Computed values

near-interface oxygen vacancy in a-La2O3/a-HfO2, 0.5 Å into the amorphous HfO2 from interface 1, total charge 0, reaction: the O vacancy + H2 → 2 H on its cations by hybrid DFT (HSE06) (remark: one path at one site in one model; may include a change elsewhere in the stack; not checked against measurements) → energy of the final state relative to the neutral site alone and H2 in the gas -1.72 eV
oxygen vacancy near the SiO2/Ge(001) interface, 0.5 Å into the amorphous SiO2 from interface 1, total charge 0, reaction: Si-Ge + H2 → Si-H + H-Ge by hybrid DFT (HSE06) (remark: one path at one site in one model; an end point may not be fully relaxed; may include a change elsewhere in the stack; not checked against measurements) → energy of the final state relative to the neutral site alone and H2 in the gas 0.25 eV